Simulation summary

* Rh2Si (rhodium silicide) (Pnma): DFT (r2SCAN) plasma energy (a) 3.0 eV, plasma energy (b) 2.9 eV, plasma energy (c) 3.5 eV
* Zr2InC MAX phase: DFT (r2SCAN) plasma energy 3.8 eV, root mean square Fermi speed 0.63 ×10⁶ m/s, states of both spins at Fermi level 0.26 per eV per atom, electron phonon coupling lambda 0.18, transport electron phonon coupling 0.21, phonon energy below which half of the transport coupling lies 22 meV
* D0a Cu3Al: DFT (r2SCAN) plasma energy (a) 9.1 eV, plasma energy (b) 7.8 eV, plasma energy (c) 7.8 eV
* intermetallic Ca2Pt2Cd (Immm): DFT (r2SCAN) plasma energy 5.1 eV, root mean square Fermi speed 0.74 ×10⁶ m/s, coupling weighted logarithmic mean phonon energy 11 meV, coupling weighted root mean square phonon energy 14 meV, lambda times mean square phonon energy 46 meV², phonon energy below which half of lambda lies 10 meV
* intermetallic HfTa2 (P63/mmc): DFT (r2SCAN) plasma energy 3.2 eV, root mean square Fermi speed 0.22 ×10⁶ m/s, states of both spins at Fermi level 1.68 per eV per atom, electron phonon coupling lambda 1.12, transport electron phonon coupling 1.17, phonon energy below which half of the transport coupling lies 10 meV
* TbAl2Si2 (terbium aluminum silicide) (P-3m1): DFT (r2SCAN) plasma energy (a) 5.7 eV, plasma energy (c) 1.7 eV
* YCu2Si2 (yttrium copper silicide) (I4/mmm): DFT (r2SCAN) plasma energy 5.1 eV, root mean square Fermi speed 0.82 ×10⁶ m/s, coupling weighted logarithmic mean phonon energy 22 meV, coupling weighted root mean square phonon energy 28 meV, lambda times mean square phonon energy 180 meV², phonon energy below which half of lambda lies 19 meV
* intermetallic Pt2CuIn (P4/mmm): DFT (r2SCAN) plasma energy 5.2 eV, root mean square Fermi speed 0.79 ×10⁶ m/s, coupling weighted logarithmic mean phonon energy 11 meV, coupling weighted root mean square phonon energy 13 meV, lambda times mean square phonon energy 27 meV², phonon energy below which half of lambda lies 11 meV
* Ni8N (nickel nitride) (Fm-3m): DFT (PBEsol) plasma energy (carriers by spin, majority) 2.2 eV, states at Fermi level (carriers by spin, majority) 0.41 per eV per atom, electron phonon coupling lambda (carriers by spin, majority) 0.23, transport electron phonon coupling (carriers by spin, majority) 0.23, plasma energy (carriers by spin, minority) 2.0 eV, states at Fermi level (carriers by spin, minority) 0.70 per eV per atom
* Sc2GeAs (Cmcm): DFT (r2SCAN) plasma energy (a) 2.3 eV, plasma energy (b) 2.4 eV, plasma energy (c) 3.8 eV
* V-phase Sc2AlSi2: DFT (r2SCAN) plasma energy 3.3 eV, root mean square Fermi speed 0.49 ×10⁶ m/s, coupling weighted logarithmic mean phonon energy 28 meV, coupling weighted root mean square phonon energy 32 meV, lambda times mean square phonon energy 280 meV², phonon energy below which half of lambda lies 27 meV
* Ta4CoP (tantalum cobalt phosphide) (P4/mcc): DFT (r2SCAN) plasma energy 2.0 eV, root mean square Fermi speed 0.24 ×10⁶ m/s, states of both spins at Fermi level 0.41 per eV per atom, electron phonon coupling lambda 0.38, transport electron phonon coupling 0.38, phonon energy below which half of the transport coupling lies 15 meV